DFT results

With r2SCAN+rVV10, we obtain for CdSbP (C2) (temperature: 300 K) a lattice thermal conductivity within one 100 nm grain (a) of 2.0 W/(m K), a lattice thermal conductivity within one 100 nm grain (b) of 1.1 W/(m K) and a lattice thermal conductivity within one 100 nm grain (c) of 1.6 W/(m K).
With r2SCAN+rVV10, we obtain for VO₂F (vanadium dioxyfluoride) (Pnma) (temperature: 600 K) a lattice thermal conductivity (b) of 5.0 W/(m K).
With r2SCAN+rVV10, we obtain for CsNdHgSe₃ (Cmcm) (temperature: 300 K) a lattice thermal conductivity of 0.90 W/(m K), an isotopically pure lattice thermal conductivity of 0.91 W/(m K), a lattice thermal conductivity in 100 nm grains of 0.73 W/(m K), a lattice thermal diffusivity of 0.72 mm²/s, an isochoric heat capacity of 1.26 MJ/(m³ K) and a heat capacity weighted anharmonic linewidth percent of frequency of 3.4.
With r2SCAN+rVV10, we obtain for SnTe2Se6 (C2/m) (at 300 K) a lattice thermal conductivity of 2.7 W/(m K), an isotopically pure lattice thermal conductivity of 2.8 W/(m K), a lattice thermal conductivity in 100 nm grains of 1.9 W/(m K), a lattice thermal diffusivity of 1.9 mm²/s, an isochoric heat capacity of 1.47 MJ/(m³ K) and a heat capacity weighted anharmonic linewidth percent of frequency of 5.0.
With r2SCAN meta-GGA, we obtain for LiCAF (LiCAF) a nearest neighbours (Al–F) of 1.81 Å, a nearest neighbours (Li–F) of 1.99 Å and a nearest neighbours (Ca–F) of 2.28 Å.
Calculations on hole-type charge carriers in ScTaO₄ (scandium tantalate) (Pnc2) with r2SCAN with spin–orbit coupling yield a Seebeck coefficient at 300 K (doping 1e+18 per cm³) of 744 μV/K, a Seebeck coefficient at 300 K (doping 1e+19 per cm³) of 547 μV/K, a Seebeck coefficient at 300 K (doping 1e+20 per cm³) of 352 μV/K and a Seebeck coefficient at 300 K (doping 1e+21 per cm³) of 176 μV/K.
Calculations on chalcopyrite CdSnAs2 (I-42d) with r2SCAN+rVV10 yield a compliances at 0 K (S11 + S12) of 14.6 1/TPa, a compliances at 0 K (S13) of -8.87 1/TPa and a compliances at 0 K (S33) of 23.8 1/TPa.
With r2SCAN with spin–orbit coupling, we obtain for free carriers (electrons) in CaCN₂ (calcium cyanamide) (R-3m) a Seebeck coefficient at 900 K (doping 1e+18 per cm³) of -590 μV/K, a Seebeck coefficient at 900 K (doping 1e+19 per cm³) of -393 μV/K, a Seebeck coefficient at 900 K (doping 1e+20 per cm³) of -210 μV/K and a Seebeck coefficient at 900 K (doping 1e+21 per cm³) of -115 μV/K.
With r2SCAN+rVV10, we obtain for Ca₆S₅ (C2/m) (temperature: 600 K) a lattice thermal conductivity (a) of 5.6 W/(m K), a lattice thermal conductivity (b) of 5.3 W/(m K) and a lattice thermal conductivity (c) of 5.7 W/(m K).
With r2SCAN+rVV10, we obtain for WMoSe₃S (P-6m2) (remark: without LO-TO splitting) a highest zone-center phonon frequency of 423 cm-1.
Calculations on Ca3GaAs3 (Pnma) with r2SCAN meta-GGA yield a rms displacement at 298 K (Ca, a) of 0.104 Å, a rms displacement at 298 K (Ca, b) of 0.101 Å, a rms displacement at 298 K (Ca, c) of 0.107 Å, a rms displacement at 298 K (Ga, a) of 0.096 Å, a rms displacement at 298 K (Ga, b) of 0.091 Å and a rms displacement at 298 K (Ga, c) of 0.096 Å.
With r2SCAN and r2SCAN+rVV10, we obtain for rock-salt lead telluride (Fm-3m) a static dielectric constant of 271.0. When it is measured, the static permittivity is 400 (approximate).
With r2SCAN meta-GGA, we obtain for Na₂PdSe₂ (Cmc2₁) (temperature: 300 K) a frequency below which heat is carried in 100 nm grains (50%) of 54 cm-1 and a frequency below which heat is carried in 100 nm grains (90%) of 113 cm-1.
With r2SCAN with spin–orbit coupling, we obtain for free carriers (electrons) in CuInSe₂ (copper indium diselenide) (P-4m2) (remark: The undoped crystal's own electrons and holes change the coefficient by 10 μV/K or more up to 10¹⁸ per cm³ at 300 K, up to 10¹⁹ at 600 K and up to 10¹⁹ at 900 K, and the second set's often at heavier doping and lower temperature too. Those values hang on the gap, and on giving electrons and holes the same relaxation time. r2SCAN usually makes a gap too narrow) a Seebeck coefficient at 600 K (doping 1e+18 per cm³) of -70 μV/K and a Seebeck coefficient at 600 K (doping 1e+19 per cm³) of -89 μV/K.
With HSE06 with spin–orbit coupling, we obtain for hole-type charge carriers in high-pressure orthorhombic iron tetraphosphide a Seebeck coefficient at 300 K (doping 1e+18 per cm³) of 525 μV/K, a Seebeck coefficient at 300 K (doping 1e+19 per cm³) of 333 μV/K, a Seebeck coefficient at 300 K (doping 1e+20 per cm³) of 174 μV/K and a Seebeck coefficient at 300 K (doping 1e+21 per cm³) of 66 μV/K.
With HSE06 with spin–orbit coupling, we obtain for hole-type charge carriers in KPO₃NH₃ (monopotassium phosphoramidate) (P2₁/c) (remark: The holes are so heavy that they may hop rather than move in bands, which the calculation assumes) a highest power factor over relaxation time (300 K) of 2.4 ×10¹⁰ W/(m K² s), a highest power factor over relaxation time (600 K) of 1.6 ×10¹⁰ W/(m K² s) and a highest power factor over relaxation time (900 K) of 1.2 ×10¹⁰ W/(m K² s).